The (In<sub>Ge</sub>–As<sub>Ge</sub>) defect complex in Ge-I (experimental lattice constants, q = 0) was studied in r2SCAN meta-GGA, where its average Bader charge of 3 Ge atoms 3.1 Å from the defect center equals 0.12 e, its average Bader charge of 3 Ge atoms 3.2 Å from the defect center equals -0.13 e, its average Bader charge of 2 Ge atoms 4.2 Å from the defect center equals 0.00 e and its average Bader charge of 6 Ge atoms 5.1 Å from the defect center equals 0.00 e.